Simulation summary

| compound | symmetry | theory | result | observed |
|---|---|---|---|---|
| Ba₂Ce₃Se₈ | C2/m, No. 12 | r2SCAN+rVV10 | energy offset between the first and second valence bands 0.01 eV | - |
| YSc₄Pt₅ | P4/mmm, No. 123 | r2SCAN | ε″ (interband, 3 eV) 3.4; ε″ (interband, 5 eV) 17 | - |
| C₁₁H₁₆ClNO₂ | P1̄, No. 2 | r2SCAN+rVV10 | average partial charge on carbon by Bader partitioning 0.26 e; average partial charge on hydrogen by Bader partitioning 0.11 e; average partial charge on oxygen by Bader partitioning -1.23 e; average partial charge on nitrogen by Bader partitioning -1.32 e; average partial charge on chlorine by Bader partitioning -0.77 e | - |
| AgCu₅S₄ | Pmmn, No. 59 | r2SCAN | real dielectric function ε1(633 nm) 2.7; imaginary part of the dielectric function at 633 nm 1.9 | - |
| KSrVSe₄ | P2₁/m, No. 11 | r2SCAN+rVV10 | K-site Vzz 0.39 ×10²¹ V/m²; η of the EFG at K 0.18; abs(CQ) for K 0.575 MHz; highest pure quadrupole resonance frequency of potassium 0.289 MHz; Sr-site Vzz 3.57 ×10²¹ V/m²; η of the EFG at Sr 0.71 | - |
| C₁₂H₁₄O₁₀ | P1̄, No. 2 | r2SCAN+rVV10 shifted to the HSE06 gap | RI (long-wavelength limit) 1.70; electronic contribution to the dielectric constant 2.88; real part of the complex refractive index at 589 nm 1.74; birefringence in the long-wavelength limit 0.253; birefringence at 589 nm 0.294; Abbe number (νd) 22 | - |
| germanium(II) telluride | Pmmn, No. 59 | r2SCAN+rVV10 | average partial charge on germanium by Bader partitioning 0.42 e; average partial charge on tellurium by Bader partitioning -0.42 e | - |
| Rb4MnAs2S8 | P-1 | r2SCAN+rVV10 | As–S nearest-neighbor distance 2.13 angstrom; Mn–S nearest-neighbor distance 2.59 angstrom; Rb–S nearest-neighbor distance 3.21 angstrom | - |
| Y2O3 | P21/m | r2SCAN | distance to the convex hull 41 meV/atom; cohesive energy per atom 7.18 eV/atom; density 5.36 g cm⁻³ | Y2O3 (cubic, Ia-3): cohesive energy = 7.2726 eV per atom (0 K), density = 5.03 g/cm³ (X-ray density) |
| SrPtRhO₆ | P312, No. 149 | r2SCAN | elastic tensor component C11 201 GPa; elastic tensor component C12 111 GPa; elastic tensor component C13 69.0 GPa; elastic tensor component C33 104 GPa; elastic tensor component C44 42.0 GPa; elastic tensor component C15 12.7 GPa | - |
| HfGa₂Al | I4̄m2, No. 119 | r2SCAN | plasma energy 5.33 eV; vF,rms 8.54 ×10⁵ m/s; ρ0λ product 15.2 ×10⁻¹⁶ Ω m²; minimum plasma frequency 4.91 eV; ωp,max 5.53 eV; resistivity–mean free path product along the best axis 14.6 ×10⁻¹⁶ Ω m² | - |
| HfRhIrZn | F4̄3m, No. 216 | r2SCAN | average partial charge on hafnium by Bader partitioning 1.80 e; average partial charge on rhodium by Bader partitioning -0.80 e; average partial charge on iridium by Bader partitioning -1.38 e; average partial charge on zinc by Bader partitioning 0.39 e | - |